Simulation summary

Calculations on the band of the O-H stretch of weakly hydrogen-bonded OH bonded to two Al (the higher in wavenumber of 2 such; one mode per cell) at the reacting site before the step O-SiMe3* + AlMe3 → O-AlMe2* + SiMe4 (earlier: SiMe3(NMe2) binds at O-H and loses NMe2 as HNMe2) on OH-terminated α-Al2O3(0001) with 15.3 bridging OH nm⁻² (lateral cell size 1.4 nm²) with PBEsol (remark: not checked against measurements; rough, from few k-points) yield an infrared intensity (per cell, summed over both in-plane directions) of 18 km/mol. Calculations on the band of the O-H stretch of weakly hydrogen-bonded OH bonded to B (one mode per cell) at the reacting site before the step B-O-H* + Hf(NMe2)4 → B-O-Hf(NMe2)3* + HNMe2 (earlier: BCl3 binds at O-H and loses Cl as HCl, then H2O replaces the grafted group's Cl with OH, releasing HCl (twice)) on (101) surface of α-cristobalite SiO2 with 4.9 Q³ silanols/nm² (lateral cell size 1.6 nm²) with PBEsol yield a mean length of the stretching bonds of 0.980 Å. With r2SCAN, we obtain for a Ga atom (bonded to 4 O; 3.55 Å from the defect) at an O vacancy (charge +2; the missing O was bonded to 2 Ga and 1 Zn; nearest metals Zn at 2.0 Å, Ga at 2.2 Å, Ga at 2.9 Å, Zn at 3.3 Å and Ga at 3.5 Å) in amorphous Ga-Zn mixed oxide with a molar Ga-to-Zn ratio of 1:1 (remark: not checked against measurements; a learned potential made the glass; without the cell's charged background, about 0.2 eV higher per unit of positive charge; with the core hole its sign may differ) an initial-state Ga 1s binding-energy shift (relative to its element's mean in the defect-free film) of 0.53 eV and an initial-state Ga 1s binding-energy shift (relative to the same atom without the defect) of 0.31 eV. Calculations on the CoH(PF3)4* → CoH(PF3)3* + PF3* step on a mixed Co/Si-terminated CoSi(100) slab carrying 6.4 co-adsorbed Cl per nm² (simulation cell of 1.56 nm² in the surface plane) with harmonic transition-state theory on RPBE//rev-vdW-DF2 (remark: may be too fast, as any rise to the separated fragments isn't counted; the reactant is unbound in this method, so this means little) yield a log10 of the forward rate constant in s⁻¹ (200 °C) of -6.4, a log10 of the forward rate constant in s⁻¹ (300 °C) of -3.0 and a log10 of the forward rate constant in s⁻¹ (400 °C) of -0.7.